Computed values

Crystal & Symmetry & System & Theory & Remark & Surface energy [J/m²] \\
\hline
hexagonal Zn$_2$Ag$_3$La & P6$_3$/mmc, #194 & (10-10) slab, 3.9 Å thick layer & r²SCAN & - & 0.99 \\
tetragonal NiV & P4/mmm, #123 & (110) slab, 10.6 Å thick layer & MEAM (force field) & - & 2.14 \\
AgCu3 & Imma & (001) surface, 22.1 Å film & PET-OMat-S (machine-learned potential) & - & 1.01 \\
Mg3SnSe4 & I-42m & (100) surface, 9.2 Å film & MS0 & doubtful: it includes the strain energy of another functional's geometry & 0.86 \\
hexagonal Al$_3$CuMg$_3$Ge$_2$ & P-62m, #189 & (10-10) slab, 11.6 Å thick layer & HSE & doubtful: it includes the strain energy of another functional's geometry & 0.83 \\
monoclinic Ga$_4$Au$_2$Sc$_3$ & C2/m, #12 & (001) slab, 21.9 Å thick layer & r²SCAN & - & 1.13 \\
AgCu9 & Cmmm & (100) surface, 5.5 Å film & HSE & doubtful: it includes the strain energy of another functional's geometry & 1.30 \\
cubic AlIrRuZr & F-43m, #216 & (110) slab, 4.4 Å thick layer & SG4 & - & 2.28 \\
rhombohedral SnSi$_8$C & R3m, #160 & (11-20) slab, 5.6 Å thick layer & r²SCAN & doubtful: it includes the strain energy of another functional's geometry & 0.93 \\
tetragonal SnVTi$_2$ & P4/mmm, #123 & (110) slab, 9.3 Å thick layer & PET-OMat-S (machine-learned potential) & - & 1.46 \\
tetragonal Al$_2$CO (aluminum monoxycarbide) & I-42d, #122 & (110) slab, 9.4 Å thick layer & rVV10 & doubtful: it includes the strain energy of another functional's geometry & 2.08 \\
tetragonal InMnTi$_2$ & P4/mmm, #123 & (110) slab, 4.3 Å thick layer & MACE-MPA-0 (machine-learned potential) & - & 1.53 \\
TaW & P-1 & (010) surface, 10.5 Å film & r²SCAN & - & 3.44 \\
MoSi2-type AlAu$_2$ & I4/mmm, #139 & (100) slab, 8.3 Å thick layer & r²SCAN & - & 1.26 \\
YNiAu & P21/c & (001) surface, 6.8 Å film & GGA-PBEsol & - & 1.59 \\
MnNi5 & Cmmm & (010) surface, 10.5 Å film & GGA-PBEsol & - & 2.66 \\
Cs3Rb2CuSb2 & R-3m & (10-10) surface, 9.0 Å film & r2SCAN+D3(BJ)-ATM+SOC & doubtful: the cells may differ in a second way, such as a distortion that only some of them made, so their differences needn't come from the stated change & 0.39 \\
orthorhombic NiPt$_2$Cs$_2$Se$_4$ & Fmmm, #69 & (110) slab, 11.3 Å thick layer & PBEsol+U & doubtful: it includes the strain energy of another functional's geometry & 0.82 \\
Sr6Sb3O2 & I4/mmm & (101) surface, 9.7 Å film & HISS & doubtful: it includes the strain energy of another functional's geometry & 0.55 \\
tetragonal Pt$_2$Co & I4$_1$/amd, #141 & (001) slab, 5.7 Å thick layer & HSE & doubtful: it includes the strain energy of another functional's geometry & 2.20 \\
trigonal InCu$_2$LaO$_4$ & P-3m1, #164 & (11-20) slab, 9.0 Å thick layer & HSE12s+SOC & doubtful: it includes the strain energy of another functional's geometry & 0.55 \\
hexagonal CuPd$_3$ & P6$_3$/mmc, #194 & (10-10) slab, 9.3 Å thick layer & r²SCAN & - & 1.55 \\
tetragonal Ni$_8$Nb & I4/mmm, #139 & (100) slab, 3.7 Å thick layer & GGA-PBEsol & - & 2.77 \\
trigonal Ga$_2$MoTa$_3$C$_2$ & P3m1, #156 & (11-20) slab, 4.6 Å thick layer & vdW-DF3-opt1 & doubtful: it includes the strain energy of another functional's geometry & 2.76 \\
tetragonal NiRuScSi$_2$ & I-4m2, #119 & (100) slab, 7.7 Å thick layer & GGA-PBEsol & - & 2.31 \\
VNi5 & C2/m & (110) surface, 9.4 Å film & HISS & doubtful: it includes the strain energy of another functional's geometry & 2.65 \\
rhombohedral MgS$_2$ & R-3m, #166 & (11-20) slab, 7.9 Å thick layer & r2SCAN+D4 & doubtful: it includes the strain energy of another functional's geometry & 0.75 \\
orthorhombic IrZrHf$_2$N & Cmcm, #63 & (110) slab, 9.3 Å thick layer & PET-OMat-S (machine-learned potential) & - & 1.81 \\
ScRu4Sn3 & I4/mmm & (100) surface, 9.0 Å film & PET-OMat-S (machine-learned potential) & - & 1.46 \\
Sc3SiTe2 & C2/m & (010) surface, 12.0 Å film & LDA & doubtful: it includes the strain energy of another functional's geometry & 1.58 \\
monoclinic Mg$_2$V$_2$O$_7$ (magnesium pyrovanadate) & C2/m, #12 & (110) slab, 10.1 Å thick layer & HSE & - & 0.49 \\
orthorhombic ZnMg$_2$Si & Amm2, #38 & (010) slab, 5.8 Å thick layer & r²SCAN & - & 0.97 \\